First-principles data

At the r2SCAN+rVV10 level, a regular Si-O bond near the interface of SiO2 on the polar faces of 4H-SiC (1.7 Å into the amorphous SiO2 from interface 1, the Si face, (0001), of 4H-SiC against SiO2, total charge 0, reaction: Si-O + H2 → Si-H + H-O) (remark: one path at one site in one model; not checked against measurements) shows a forward barrier of 3.02 eV, a reverse barrier of 1.11 eV and a reaction energy (final less initial state) of 1.91 eV.
According to DFT-HSE06, oxygen vacancy (V_O) in the vicinity of the SiO₂/Si(001) interface (0.0 Å into the Si from interface 1, total charge +1, reaction: Si-H-Si → Si-Si + H on a nearby anion) (remark: one path at one site in one model; more than one step, with one saddle converged; not checked against measurements) has a forward barrier of 1.49 eV and a reverse barrier of 1.22 eV.
At the HISS level, threefold-coordinated Si with back bonds to one Ge, one O and one Si near the interface of HfO₂/SiO₂ on Si-strained Si₀.₇₅Ge₀.₂₅(001) (0.6 Å into the Si0.75Ge0.25 from interface 1, the upper (001) face of Si0.75Ge0.25 against SiO2, total charge 0, reaction: Si• + H2 → Si-H + H) (remark: one path at one site in one model; the released atom ends up bonded, not free; the same calculation in HSE06 missed its lab check) shows a forward barrier of 1.03 eV, a reverse barrier of 1.02 eV and a reaction energy (final less initial state) of 0.01 eV.
According to HISS, a near-interfacial regular In-O bond in model 2 of the amorphous SiO₂/InGaZnO₄ stack, both layers being amorphous (0.2 Å into the amorphous SiO2 from interface 2, total charge 0, reaction: In-O + H2O → In-OH + H-O) (remark: one path at one site in one model; the bonds that change differ from those named; the reactants have a lower arrangement; not checked against measurements) has a forward barrier of 0.76 eV and a reaction energy (final less initial state) of 0.20 eV.
According to RPBE, a Si3≡Si• dangling bond near the Al₂O₃/Si(001) interface (0.5 Å into the Si from interface 2, the lower (001) face of Si against Al2O3, total charge 0, reaction: Si-H → bare Si + H in a nearby bond) (remark: one path at one site in one model; the same calculation in HSE06 missed its lab check) has a forward barrier of 2.21 eV, a reverse barrier of 0.58 eV and a reaction energy (final less initial state) of 1.64 eV.
At the RPBE level, a Si DB backed by three O atoms near the Si₀.₇₅Ge₀.₂₅(110)/SiO₂ interface, Si₀.₇₅Ge₀.₂₅ strained to Si (4.3 Å into the amorphous SiO2 from interface 2, total charge 0, reaction: Si• + H2 → Si-H + H) (remark: one path at one site in one model; the reactants have a lower arrangement; no saddle lies above both ends; the same calculation in HSE06 missed its lab check) shows a forward barrier of 0.28 eV.
At the DFT-HSE06 level, a regular Al-O bond near the interface of Al2O3 on Al0.25Ga0.75N(0001) (1.6 Å into the amorphous Al2O3 from interface 1, the Ga face, (0001), of Al0.25Ga0.75N against Al2O3, total charge 0, reaction: among the atoms of Al-O + H2O, a step that breaks Ga-O, O-Al, O-Al, Al-O and O-H and forms Ga-O, Al-O, O-H, O-Al, Al-O, Al-O and Al-O) (remark: one path at one site in one model; a more direct path may be much lower; not checked against measurements) shows a forward barrier of 0.64 eV and a reverse barrier of 1.26 eV.
According to DFT-HSE06, a-HfO₂/a-InGaZn₄O₇ interface with a nearby oxygen vacancy (1.0 Å into the amorphous HfO2 from interface 1, total charge 0, reaction: the O vacancy + H2 → 2 H on its cations) (remark: one path at one site in one model; not checked against measurements) has a forward barrier of 0.15 eV, a reverse barrier of 1.67 eV and a reaction energy (final less initial state) of -1.52 eV.
At the HISS level, an N vacancy near the interface of Si3N4 on Si(001) (3.7 Å into the amorphous Si3N4 from interface 1, total charge +1, reaction: the N vacancy + H2 → 2 H on its cations) (remark: one path at one site in one model; a route with other bond changes is lower; not checked against measurements) shows a forward barrier of 1.69 eV and a reverse barrier of 2.88 eV.
At the HISS level, a vacant O site near the interface of orthorhombic-phase Hf₀.₅Zr₀.₅O₂(100) on amorphous SiO₂ (1.8 Å into the orthorhombic Hf0.5Zr0.5O2 from interface 2, total charge +1, reaction: H in the O vacancy → the vacancy + H on a nearby anion) (remark: one path at one site in one model; an end point may not be fully relaxed; may include a change elsewhere in the stack; the path dips below its start; not checked against measurements) shows a forward barrier of 2.22 eV and a reaction energy (final less initial state) of 1.11 eV.
According to HISS, a near-interface Si dangling bond with Si-Ge, Si-O and Si-Si back bonds in the stack of SiO₂ on Si₀.₅Ge₀.₅(001) biaxially strained to match Si (0.7 Å into the Si0.5Ge0.5 from interface 2, total charge 0, reaction: Si• + H2 → Si-H + H) (remark: one path at one site in one model; the released atom ends up bonded, not free; the same calculation in HSE06 missed its lab check) has a forward barrier of 0.61 eV, a reverse barrier of 0.72 eV and a reaction energy (final less initial state) of -0.11 eV.
According to DFT-HSE06, an N dangling bond (backed by two Si) near the interface of Si3N4 on the polar faces of GaN (2.4 Å into the amorphous Si3N4 from interface 2, the N face, (000-1), of GaN against Si3N4, total charge +1, reaction: N-H + H on an anion → bare N + H2) (remark: one path at one site in one model; not checked against measurements) has a forward barrier of 3.16 eV.
At the RPBE level, a regular Zn-O bond near the interface of amorphous Al2O3 on amorphous InGaZn4O7 (0.1 Å into the amorphous InGaZn4O7 from interface 2, total charge 0, reaction: Zn-O + H2O → Zn-OH + H-O) (remark: one path at one site in one model; the bonds that change differ from those named; an end point may not be fully relaxed; more than one step, with one saddle converged; not checked against measurements) shows a forward barrier of 1.57 eV.
According to HISS, regular network Zn-O bond near the interface of a-InGa₃Zn₂O₈ with an a-HfO₂ overlayer (0.2 Å into the amorphous InGa3Zn2O8 from interface 2, total charge 0, reaction: Zn-O + H2 → Zn-H + H-O) (remark: one path at one site in one model; not checked against measurements) has a forward barrier of 0.17 eV, a reverse barrier of 0.87 eV and a reaction energy (final less initial state) of -0.70 eV.
At the DFT-r2SCAN level, a-HfO₂/a-InGaZnO₄ interface with a nearby oxygen vacancy (5.7 Å into the amorphous HfO2 from interface 1, total charge +2, reaction: H in the O vacancy + H on a nearby anion → the vacancy + H2) (remark: one path at one site in one model; the reactants have a lower arrangement; not checked against measurements) shows a forward barrier of 0.41 eV.
At the RPBE level, a-La₂O₃/a-SiO₂ interface with a nearby oxygen vacancy (1.8 Å into the amorphous La2O3 from interface 1, total charge 0, reaction: the O vacancy + H2 → 2 H on its cations) (remark: one path at one site in one model; a lower spin state wasn't relaxed; not checked against measurements) shows a forward barrier of 0.26 eV.